Calculated properties

compound  symmetry  functional  remark  heat of formation [eV atom⁻¹]
IrVNbTi  F4̄3m, cubic  SOGGA  doubtful: it includes the strain energy of another functional's geometry  -0.5
Zn₄CdS₂Se₃  R3m, rhombohedral  PET-OMat-S (machine-learned potential)  -  -0.7